Formula  System  Method  Remark  Result
amorphous WO3 with 4.1 OH/nm² (model of the native oxide on W)  MoCl5 adsorbed on a full inhibitor layer of butylphosphonic acid (bound by BuPO3H2 + OH* → PC4H10O3* + H2O; 1.4 per nm²), less one molecule per cell,, 1.46 nm² cell, gas at 10 Pa  transition-state theory on r2SCAN+rVV10  not checked against measurements; one patch of a glass that a learned potential made; with estimated vibrations  log10 of the fractional coverage of physisorbed or chemisorbed intact molecules in equilibrium with the gas at 400 °C, not counting reactions -6.3
a-HfO2 with an OH site density of 6.7 sites/nm²  tetrakis(dimethylamido)hafnium adsorbed on a full inhibitor layer of methoxytrimethylsilane (bound by SiMe3(OMe) + H* → SiC3H9* + CH4O; 2.5 per nm²), less one molecule per cell,, 1.19 nm² cell, gas at 10 Pa  transition-state theory on r2SCAN+rVV10  not checked against measurements; one patch of a glass that a learned potential made; with estimated vibrations  log10 of the fractional coverage of physisorbed or chemisorbed intact molecules in equilibrium with the gas at 250 °C, not counting reactions -6.4
amorphous TiO2 with 4.1 OH per nm²  tetrakis(dimethylamido)hafnium adsorbed on a full inhibitor layer of (dimethylamino)trimethylsilane (bound by SiMe3(NMe2) + H* → SiC3H9* + C2H7N; 3.4 per nm²), 1.46 nm² cell, gas at 10 Pa  transition-state theory on rev-vdW-DF2//r2SCAN+rVV10  not checked against measurements; one patch of a glass that a learned potential made; with estimated vibrations  log10 of the fractional coverage of physisorbed or chemisorbed intact molecules in equilibrium with the gas at 250 °C, not counting reactions -10.6
a-SiO2 with an OH site density of 4.1 sites/nm²  tetrakis(dimethylamido)hafnium adsorbed on a full inhibitor layer of butyltrihydroxysilane (bound by Si(nBu)(OH)3 + H* → SiC4H11O2* + H2O; 2.8 per nm²), 1.45 nm² cell, gas at 10 Pa  transition-state theory on optB88-vdW//r2SCAN+rVV10  not checked against measurements; one patch of a glass that a learned potential made; the slab has a lower form; with estimated vibrations  log10 of the fractional coverage of physisorbed or chemisorbed intact molecules in equilibrium with the gas at 250 °C, not counting reactions -3.4
pristine TiN(100)  bis(tert-butylimido)bis(dimethylamido)molybdenum adsorbed on a full inhibitor layer of 3-hexyne (bound by hexyne → C6H9* + ½ H2; 2.8 per nm²), less one molecule per cell,, 1.78 nm² cell, gas at 10 Pa  transition-state theory on rev-vdW-DF2//r2SCAN+rVV10  not checked against measurements; with estimated vibrations  log10 of the fractional coverage of physisorbed or chemisorbed intact molecules in equilibrium with the gas at 250 °C, not counting reactions -8.0
a-Al2O3 with an OH site density of 7.2 sites/nm²  W(CO)6 adsorbed on a full inhibitor layer of aniline (bound by aniline + OH* → C6H6N* + H2O; 4.5 per nm²), 1.11 nm² cell, gas at 10 Pa  transition-state theory on optB88-vdW//r2SCAN+rVV10  not checked against measurements; one patch of a glass that a learned potential made; the slab has a lower form; with estimated vibrations  log10 of the fractional coverage of physisorbed or chemisorbed intact molecules in equilibrium with the gas at 250 °C, not counting reactions -8.9
bare copper(111)  (cyclopentadienyl)tris(dimethylamido)hafnium adsorbed on a full inhibitor layer of trichloro(propyl)silane (bound by Si(nPr)Cl3 → SiC3H7Cl2* + Cl*; 2.0 per nm²), less one molecule per cell,, 1.48 nm² cell, gas at 10 Pa  transition-state theory on optB88-vdW//r2SCAN+rVV10  not checked against measurements; the inhibitors move aside, over an unknown barrier; with estimated vibrations  log10 of the fractional coverage of physisorbed or chemisorbed intact molecules in equilibrium with the gas at 250 °C, not counting reactions -0.3
amorphous Si3N4 with surface densities of 4.3 NH2 and 4.3 NH per nm²  tetraisopropoxohafnium adsorbed on a full inhibitor layer of acetylacetone (enol) (bound by Hacac + NH2* → C5H7O2* + NH3; 3.4 per nm²), 1.16 nm² cell, gas at 10 Pa  transition-state theory on HSE06-D3(BJ)//r2SCAN+rVV10  not checked against measurements; crowded by its periodic images; one patch of a glass that a learned potential made; the slab has a lower form; with estimated vibrations  log10 of the fractional coverage of physisorbed or chemisorbed intact molecules in equilibrium with the gas at 250 °C, not counting reactions -6.7
bare tungsten(110)  dicarbonyl(methylcyclopentadienyl)(nitrosyl)molybdenum adsorbed on a full inhibitor layer of aniline (bound by aniline → C6H6N* + ½ H2; 2.0 per nm²), 1.48 nm² cell, gas at 10 Pa  transition-state theory on optB88-vdW//r2SCAN+rVV10  not checked against measurements; with estimated vibrations  log10 of the fractional coverage of physisorbed or chemisorbed intact molecules in equilibrium with the gas at 250 °C, not counting reactions 0.0
bare Ru(0001)  pivalic acid adsorbed, 1.01 nm² cell, gas at 10 Pa  transition-state theory on rev-vdW-DF2//r2SCAN+rVV10  this method missed its lab check on desorption  log10 of the fractional coverage of physisorbed or chemisorbed intact molecules in equilibrium with the gas at 250 °C, not counting reactions -3.5
bare molybdenum(110)  MoCl5 adsorbed on a full inhibitor layer of trimethoxy(propyl)silane (bound by Si(nPr)(OMe)3 → SiC5H13O2* + CH2O* + ½ H2; 2.0 per nm²), 1.54 nm² cell, gas at 10 Pa  transition-state theory on rev-vdW-DF2//r2SCAN+rVV10  not checked against measurements; the adsorbed precursor is ionized, so this holds only at about one per cell; with estimated vibrations  log10 of the fractional coverage of physisorbed or chemisorbed intact molecules in equilibrium with the gas at 400 °C, not counting reactions -0.7
bare Co(0001)  tetrakis(dimethylamido)hafnium adsorbed on a full inhibitor layer of butanethiol (bound by BuSH → C4H9S* + ½ H2; 6.1 per nm²), 1.47 nm² cell, gas at 10 Pa  transition-state theory on optB88-vdW//r2SCAN+rVV10  not checked against measurements; with estimated vibrations  log10 of the fractional coverage of physisorbed or chemisorbed intact molecules in equilibrium with the gas at 250 °C, not counting reactions -9.4
Si(100)-(2×1), with one H on each dimer atom  BCl3 adsorbed, 1.18 nm² cell, gas at 10 Pa  transition-state theory on HSE06-D3(BJ)//r2SCAN+rVV10  not checked against measurements  log10 of the fractional coverage of physisorbed or chemisorbed intact molecules in equilibrium with the gas at 250 °C, not counting reactions -8.6
hydroxylated monoclinic ZrO2(-111) with 4.5 bridging OH nm⁻²  Mo(C6H6)2 adsorbed, 1.33 nm² cell, gas at 10 Pa  transition-state theory on optB88-vdW//r2SCAN+rVV10  not checked against measurements; a structure isn't fully relaxed  log10 of the fractional coverage of physisorbed or chemisorbed intact molecules in equilibrium with the gas at 250 °C, not counting reactions -4.2
native oxide of molybdenum, modeled as amorphous MoO3 with 4.1 OH per nm²  HfCl4 adsorbed on a full inhibitor layer of 3-hexyne (bound by hexyne + H* → C6H11*; 2.7 per nm²), less one molecule per cell,, 1.46 nm² cell, gas at 10 Pa  transition-state theory on rev-vdW-DF2//r2SCAN+rVV10  not checked against measurements; one patch of a glass that a learned potential made; with estimated vibrations  log10 of the fractional coverage of physisorbed or chemisorbed intact molecules in equilibrium with the gas at 250 °C, not counting reactions -5.5
a-Ta2O5 with an OH site density of 4.7 sites/nm²  MoO2Cl2 adsorbed on a full inhibitor layer of acetic acid (bound by AcOH + OH* → C2H3O2* + H2O; 3.9 per nm²), less one molecule per cell,, 1.27 nm² cell, gas at 10 Pa  transition-state theory on HSE06-D3(BJ)//r2SCAN+rVV10  not checked against measurements; one patch of a glass that a learned potential made; the slab has a lower form; with estimated vibrations  log10 of the fractional coverage of physisorbed or chemisorbed intact molecules in equilibrium with the gas at 400 °C, not counting reactions -0.6